Calculated properties

| Formula | Space group | Case | Functional | Remark | Result |
|---|---|---|---|---|---|
| Hf4TaSe10 | P-1 | - | vdW-DF-cx | - | mean density of states in a window of roughly ±0.4 eV centred on E_F 0.282 states/eV per atom |
| NbAuAl | I4mm | - | DFT (PBEsol) | - | calculated band gap E_g 0.0 eV |
| Ag5SF4 | I4/m | - | SevenNet-0 (machine-learned potential) | - | elastic modulus C11 58.56 GPa; elastic modulus C12 48.21 GPa; elastic modulus C13 33.65 GPa; elastic modulus C33 64.58 GPa; elastic modulus C44 -4.19 GPa |
| ZrMo2ReS8 | Pmm2 | Fe-for-Mo substitution (Fe_Mo) (site 2 of 2), 1 in every 4 substituted | rVV10 | - | mean density of states in a window of roughly ±0.4 eV centred on E_F 0.420 states/eV per atom |
| InAl3PAs3 | P3m1 | neutral vacancy on the As sublattice (V_As) (site 1 of 6), 48-site supercell, all Δμ = 0 relative to the elemental phases | r2SCAN+D3(BJ)-ATM | doubtful: it includes the strain energy of another functional's geometry | formation energy E_f 4.1 eV |
| PbS (lead sulfide) | P21/m | (010) surface plane, slab thickness = 8.0 Å | WC | doubtful: it includes the strain energy of another functional's geometry | surface energy per unit area 0.3 J m-2 |
| MnCr2WO8 | Cmmm | - | PET-OMat-S (machine-learned potential) | not the ground state | minimum optical phonon frequency ω_min at the Γ point (imaginary modes negative) -44.25 1/cm |
| Pt3Pd7 | C2/m | (100) surface plane, slab thickness = 6.9 Å | r2SCAN meta-GGA | - | avg. NN distance r_NN 2.647 Å; extent of the slab's atomic coordinates along the surface normal 5.405 Å; minimum interatomic distance 2.575 Å |